Calculated properties

rhombohedral CsSrCo4O7 in R3; r2SCAN+U; ΔH_f -1.5 eV/atom
Sc2Fe2C3 in C2/m; r²SCAN; net magnetic moment μ 0.0 μ_B/atom
triclinic LaYCoAlO6 in P-1, non-spin-polarized; r2SCAN+U; average volume per atom 11 A^3/atom
triclinic Cr8O21 in P1; r2SCAN+U; net magnetic moment μ 0.0 μ_B/atom
BaSi3P2S4 in P1; r2SCAN+rVV10; net magnetic moment μ 0.0 μ_B/atom
monoclinic AlCr3O6 in P2; r2SCAN+U; theoretical density 4.92 g cm⁻³; signed distance to the hull of all other phases (positive above) 13 meV per atom
triclinic ordered FeI0.5Br1.5 in P1; PBE+U; average volume per atom 33 A^3/atom
monoclinic Sn in C2/m; GGA-PBE; net magnetic moment μ 0.0 μ_B/atom
Hf2Zr3Pt3B in P63/mcm; r2SCAN+rVV10; ΔH_f -0.9 eV/atom
tetragonal BaLa2ZnS5 in I4/mcm; HSE; calculated E_gap 2.3 eV
monoclinic Tl2AgVS4 in C2/c; r2SCAN+rVV10; bulk elastic modulus 25 GPa
rhombohedral NaLaSe2 in R-3m; HSE; calculated minimum direct energy gap 3.41 eV